Calculated properties

W (Pm-3n), (111) surface, 6.9 Å film by r2SCAN => work function Φ 4.42 eV [observed: W (phase not stated): work function = 4.6 eV (single crystal, (111) face, surface structurally changed by prolonged high-temperature outgassing; relative to W foil taken as 4.55 eV)]